We ran CHGNet 0.3.0+D3(BJ) (machine-learned potential) on wolframite-type InTaO4 ((010)-plane biaxial strain: +2%, cell clamped out of plane) and found that its total energy per atom referenced to zero strain is 10.61 meV/atom and its average of the two in-plane principal stresses (tension taken as positive) is 6.627 GPa.

When Zn2GeO4 (R-3) (-3% strain along [0001], no Poisson relaxation) is calculated with PET-OMAD-S+D3(BJ) (machine-learned potential), the total energy per atom referenced to zero strain is 7.783 meV/atom and the σ (uniaxial, tension positive) is -6.374 GPa.

When W5Mo (C2/m) (+3.6% biaxial strain in the (100) plane) is calculated with EAM (force field), the total energy per atom referenced to zero strain is 66.17 meV/atom and the average of the two in-plane principal stresses (tension taken as positive) is 17.50 GPa.

We ran Tersoff (force field) on 87R-SiC (R3m) (-1.2% (11-20) biaxial strain) and found that its total energy per atom referenced to zero strain is 5.363 meV/atom and its average of the two in-plane principal stresses (tension taken as positive) is -7.252 GPa.

We ran SevenNet-0 (machine-learned potential) on monoclinic Ga2Se3 (ε_[010] = +1%, uniaxial) and found that its total energy per atom referenced to zero strain is 0.277 meV/atom and its σ (uniaxial, tension positive) is 0.338 GPa.

We ran PET-MAD-S 1.6 (machine-learned potential) on YAlO3 (Pnma) (-0.5% biaxial strain in the (001) plane) and found that its total energy per atom referenced to zero strain is 0.598 meV/atom and its average of the two in-plane principal stresses (tension taken as positive) is -1.895 GPa.

When PtPdNi2SiGe3 (Pm) (ε_[001] = -0.8%, uniaxial) is calculated with SevenNet-l3i5 (machine-learned potential), the total energy per atom referenced to zero strain is 0.125 meV/atom and the σ (uniaxial, tension positive) is -0.321 GPa.

We ran PET-MAD-S 1.6 (machine-learned potential) on KNaCu2TeSe (P-3m1) (strained +3.6% in shear between [11-20] and [1-100]) and found that its total energy per atom referenced to zero strain is 3.194 meV/atom and its shear stress is 1.167 GPa.

When a sheet of TiS2 (+3% biaxial strain in its plane) is calculated with PBEsol, the total energy per atom referenced to zero strain is 16.03 meV/atom and the mean in-plane stress (σxx + σyy)/2 (negative in compression) is 2.508 N/m.

When SrMg5P4 (P-3m1) (strained +2.25% in shear between [11-20] and [0001]) is calculated with PET-OMat-S (machine-learned potential), the total energy per atom referenced to zero strain is 1.141 meV/atom and the shear stress is 0.753 GPa.

We ran PBEsol on antiperovskite Sr3GeO (Pnma) (ε_[010] = +2.4%, uniaxial) and found that its total energy per atom referenced to zero strain is 3.616 meV/atom and its σ (uniaxial, tension positive) is 1.889 GPa.

We ran PET-OMat-S (machine-learned potential) on Au2CuSn4 (C2/m) (+3% biaxial strain in the (010) plane) and found that its total energy per atom referenced to zero strain is 6.840 meV/atom and its average of the two in-plane principal stresses (tension taken as positive) is 1.490 GPa.